Simulation summary

| Compound | Space group | System | Theory | Remark | Result | experimental value |
|---|---|---|---|---|---|---|
| trigonal Mg2BaN2 | P-3m1, trigonal | at 6 GPa | r2SCAN | - | lowest zone-centre optic mode frequency (negative when imaginary) 86.65 cm^-1; mean κ_lat (T = 300 K) 9.120 W/mK; κ_lat ⊥ c at 300 K 10.81 W/mK; phonon thermal conductivity along the c-axis at 300 K 5.746 W/mK; direction-averaged lattice contribution to the thermal conductivity at 300 K with every element isotopically pure 9.306 W/mK | - |
| trigonal GaZnRbBr6 | P312, trigonal | - | PBEsol | without LO-TO splitting | highest Γ-point phonon frequency 214 cm^-1 | - |
| cubic LiNa2Sb | F-43m, cubic | - | vdW-DF-cx | - | m_e* 0.27 m_0 | - |
| orthorhombic MgCdS2 | Pmn21, orthorhombic | - | PBEsol | - | enthalpy of formation -1.03 eV atom⁻¹ | - |
| tetragonal Fe8B3C | P422, tetragonal | - | HSE06 | - | electronic DOS in a window of about ±0.4 eV centered on the Fermi energy 0.285 states/eV per atom; spin polarization around the Fermi energy -23.26 %; highest spin moment of any atom 2.991 μB | - |
| monoclinic YLaLiNaTe4 | P2/m, monoclinic | - | PET-MAD-S 1.6 (machine-learned potential) | - | Debye temperature from elastic constants 192.7 K | - |
| monoclinic SrBa3Ge2Te8 | Pm, monoclinic | - | LDA | doubtful: it includes the strain energy of another functional's geometry | enthalpy of formation -0.98 eV atom⁻¹ | - |
| hexagonal ZnAuTi | P63/mmc, hexagonal | - | HSE06 | - | calculated band gap 0.00 eV | - |
| hexagonal ZnTi3 | P63/mmc, hexagonal | - | HSE06 | - | calculated band gap 0.00 eV | - |
| SnCN2 | P63/mmc | - | PBEsol | - | electronic DOS in a window of about ±0.2 eV centered on the Fermi energy 0.059 states/eV per atom | - |
| LiSrSb | P-6m2 | - | r2SCAN | - | m_e* 0.61 m_0 | - |
| tetragonal Nb5TiSb2 | P-4m2, tetragonal | - | HSE06 | - | calculated band gap 0.00 eV | - |
| cubic NiTi3Co4 | Im-3m, cubic | - | PBEsol | - | electronic DOS in a window of about ±0.2 eV centered on the Fermi energy 0.970 states/eV per atom; spin polarization around the Fermi energy -22.86 %; Voigt–Reuss–Hill shear modulus 55.94 GPa; modulus of elasticity (Hill average) 153.9 GPa; elastic tensor component C11 233.8 GPa; elastic tensor component C12 193.8 GPa | - |
| Ag2Sb2Se3S3 | Cm | - | r2SCAN | - | enthalpy of formation -0.06 eV atom⁻¹ | - |
| trigonal VSn3S7Te | P3m1, trigonal | - | HSE06+D3(BJ) | - | net magnetic moment μ 0.10 μB per atom | - |
| tetragonal SnCd2GeN4 | I-4, tetragonal | - | r2SCAN | - | m_e* 0.07 m_0 | - |
| PbSiGe2 | C2/m | +2% uniaxial strain along [010] | HSE06 | - | atomic volume 26.3 Å³/atom | - |
| trigonal W2TaS2Se4 | P3m1, trigonal | - | vdW-DF3-opt1 | - | electronic DOS in a window of about ±0.2 eV centered on the Fermi energy 0.442 states/eV per atom | - |
| cubic GaCo2Ti | Fm-3m, cubic | +3% biaxial strain in the (001) plane | SevenNet-l3i5 (machine-learned potential) | - | strain energy 5.730 meV per atom; mean biaxial stress (tension positive) 3.001 GPa | - |
| cubic SnFeRuZr | F-43m, cubic | +2.4% uniaxial strain along [110] | PBEsol | - | lowest zone-centre optic mode frequency (negative when imaginary) 180.9 cm^-1 | - |
| In3AuP4 | I-42m | - | r2SCAN+SOC | - | atomic volume 24.5 Å³/atom | - |
| tetragonal Ga2CuLaAg | I-4m2, tetragonal | on the lattice of MgLaCuGa2 | r2SCAN | - | avg. NN distance r_NN 2.734 Å; mean Ag-site bond distance (CN = 4) 2.586 Å | - |
| rhombohedral CuPt3Sr2 | R-3m, rhombohedral | - | r2SCAN | - | atomic volume 19.5 Å³/atom | - |
| MnSe2 | P63/mmc | - | r2SCAN+rVV10 | not the ground state | spin polarization around the Fermi energy 94.54 %; highest spin moment of any atom 3.546 μB | MnSe2 (pyrite, Pa-3): ordered moment = 5 μB (for Mn) |
| triclinic AuSrF5 | P-1, triclinic | - | HLE17 | - | calculated min. direct gap 1.832 eV | - |
| V4MoC4 | I4/m | - | GFN1-xTB (tight binding) | - | atomic volume 9.5 Å³/atom | - |
| tetragonal Nb3Te2 | I4/mmm, tetragonal | - | rev-vdW-DF2 | - | atomic volume 22.9 Å³/atom | - |
| WC-type WN | - | +2.25% shear strain between [0001] and [1-100] | PET-OMat-S (machine-learned potential) | without LO-TO splitting | highest Γ-point phonon frequency 411 cm^-1 | - |
| BaSr2CaSe4 | Cmmm | - | r2SCAN | - | lowest zone-centre optic mode frequency (negative when imaginary) 64.99 cm^-1; average electronic part of the relative permittivity 4.846; direction-averaged n(0) 2.201 | - |
| cubic Zn4Pd3NiAs4 | P-43m, cubic | - | LAK | doubtful: it includes the strain energy of another functional's geometry | enthalpy of formation -0.22 eV atom⁻¹ | - |
| α-rhombohedral B | - | at 7.5 GPa | r2SCAN | - | (V − V_0)/V_0 -3.231 % | - |
| orthorhombic InTi2Hf3 | Cmmm, orthorhombic | - | r2SCAN+rVV10 | - | atomic volume 20.1 Å³/atom | - |